Within r²SCAN, a thin (11-20)-oriented layer of MgYAu4Zn2 (ca. 9 Å thick, outermost gold exchanged for cadmium) is found to have a vacuum work function of 4.06 eV. Within r²SCAN+rVV10, an isolated sheet of rhombohedral tantalum ditelluride (#160) (3 monolayers) is found to have a vacuum work function of 5.11 eV. Within HSE, a thin (001)-oriented layer of NiCuTe (about 12 Å thick, orientation given in the ordered crystal's axes, with silver in place of the outermost copper) is found to have a vacuum work function of 4.34 eV. A thin (10-10)-oriented layer of CaPtAl (about 12 Å thick, orientation given in the ordered crystal's axes, with magnesium in place of the outermost calcium) was studied in r²SCAN, where its vacuum work function equals 3.70 eV.